Computed values

a-HfO2 with an OH site density of 6.7 sites/nm², tetrakis(dimethylamido)hafnium adsorbed on a full inhibitor layer of phenylphosphonic acid (bound by PhPO3H2 + OH* → PC6H5O3* + H* + H2O; 3.3 per nm²), less one molecule per cell,, in-plane cell area 1.19 nm² by transition-state theory on r2SCAN+rVV10 (remark: not checked against measurements; one patch of a glass that a learned potential made; with estimated vibrations) => Arrhenius activation energy of molecular desorption at 250 °C 0.81 eV, log₁₀ of the Arrhenius prefactor for desorption of the intact molecule, in s⁻¹, at 250 °C 19.1, log10(k_des/s⁻¹) for molecular desorption at 150 °C 9.4, log10(k_des/s⁻¹) for molecular desorption at 250 °C 11.3, log10(k_des/s⁻¹) for molecular desorption at 350 °C 12.5